{"formula": "Cd2ZnS2Se", "sg": "P3m1", "case": "at 6 GPa", "xc": "Stillinger-Weber (force field)", "lowest zone-centre optic mode frequency (negative when imaginary) [cm^-1]": 75.01}
{"formula": "3R-CuInO2", "case": "-1.5% uniaxial strain along [1-100]", "xc": "SevenNet-l3i5+D3(BJ) (machine-learned potential)", "lowest zone-centre optic mode frequency (negative when imaginary) [cm^-1]": 119.8}
{"formula": "ZrS2", "case": "two-dimensional (2D) nanosheet", "xc": "LDA", "lowest zone-centre optic mode frequency (negative when imaginary) [cm^-1]": 162.7}
{"formula": "Sc2Hf2Pd9Pt3", "sg": "Fmm2, no. 42", "xc": "PET-OMat-S (machine-learned potential)", "lowest zone-centre optic mode frequency (negative when imaginary) [cm^-1]": 80.64}
{"formula": "MoAl5", "sg": "R32", "xc": "MACE-MPA-0 (machine-learned potential)", "lowest zone-centre optic mode frequency (negative when imaginary) [cm^-1]": 156.3}
{"formula": "Cr13Sn3", "sg": "Pm-3m, no. 221", "xc": "PET-OMat-S (machine-learned potential)", "lowest zone-centre optic mode frequency (negative when imaginary) [cm^-1]": 95.48}
{"formula": "PdCo2Pt5Ni2", "sg": "P2/m, no. 10", "xc": "EAM (force field)", "lowest zone-centre optic mode frequency (negative when imaginary) [cm^-1]": 44.79}
{"formula": "NdNi2Al5", "sg": "Immm, no. 71", "xc": "MACE-MPA-0 (machine-learned potential)", "lowest zone-centre optic mode frequency (negative when imaginary) [cm^-1]": 86.57}
{"formula": "TlGaCl6", "sg": "C2, no. 5", "xc": "PET-MAD-S 1.6+D3(BJ) (machine-learned potential)", "lowest zone-centre optic mode frequency (negative when imaginary) [cm^-1]": 54.00}
{"formula": "MnNi4", "sg": "I4/m, no. 87", "xc": "MEAM (force field)", "lowest zone-centre optic mode frequency (negative when imaginary) [cm^-1]": 191.3}
{"formula": "Ru5Ni3", "sg": "Im-3m, no. 229", "xc": "PBEsol", "lowest zone-centre optic mode frequency (negative when imaginary) [cm^-1]": -200.9}
{"formula": "MnAuCoGe", "sg": "F-43m, no. 216", "xc": "MACE-MPA-0 (machine-learned potential)", "lowest zone-centre optic mode frequency (negative when imaginary) [cm^-1]": 84.45}
{"formula": "CClN", "sg": "R3m, no. 160", "xc": "SevenNet-0+D3(BJ) (machine-learned potential)", "lowest zone-centre optic mode frequency (negative when imaginary) [cm^-1]": 97.55}
{"formula": "CsRbLi2Te2", "sg": "P4mm, no. 99", "xc": "MACE-MPA-0 (machine-learned potential)", "lowest zone-centre optic mode frequency (negative when imaginary) [cm^-1]": 50.66}
{"formula": "Ba2PtCoSb2", "sg": "P-6m2, no. 187", "xc": "PBEsol", "lowest zone-centre optic mode frequency (negative when imaginary) [cm^-1]": 36.86}
{"formula": "BeCd3S2Se2", "sg": "R3m, no. 160", "xc": "PBEsol", "lowest zone-centre optic mode frequency (negative when imaginary) [cm^-1]": 28.27}